According to r2SCAN+rVV10, the ε-GaSe(0001)/trigonal ZrS2(0001) interface has a work of separation of 0.29 J m-2, a shortest nearest-neighbor distance across the interface of 3.67 Å and an interface dipole potential step ΔV of -0.10 eV.

At the DFT-r2SCAN level, crystalline MoScN2 on amorphous HfO2 with 7 O/nm² between them (remark: a learned potential made the glass) shows a metal work function after separation from the dielectric of 5.147 eV.

According to r2SCAN with HSE06 band edges, crystalline NiW on amorphous HfO2, interfacial oxygen 2 nm⁻² (remark: a learned potential made the glass; doubtful) has a Schottky barrier to the valence band of 3.722 eV.

At the r2SCAN with HSE06 band edges level, AuCu3 on 4H-SiC(0001) (remark: this method failed its lab check) shows a Schottky barrier to the conduction band of 1.67 eV and a Schottky barrier to the valence band of 1.46 eV.